Calculated properties

Task: estimate the DFT (PBEsol) result for the (10-10) facet of ScIn₂N₃ (space group No. 164) (slab thickness = 11.3 Å).
Answer: work function 5.12 eV

Q: What does hybrid DFT (HSE06) give for the (0 0 1) facet of Au₂Cu₃Al₂ (space group No. 12) (slab thickness = 12.6 Å)?
A: The density of states within about 0.2 eV of the Fermi level is 0.320 states/eV per atom.

Q: What does hybrid DFT (HSE06) give for the (0 0 1) facet of CsTeSe₃ (space group No. 14) (slab thickness = 19.6 Å)?
A: The mean distance to the nearest neighbour is 2.650 Å, the distance between the film's outermost nuclei is 18.94 Å and the shortest distance between two atoms is 2.348 Å.

Q: What does DFT (PBEsol) give for a neutral vacant Y site (20-fold site) in YAgAl₂ (space group No. 12) (36 atoms per supercell, pure elements as reference)?
A: The formation energy is 3.29 eV.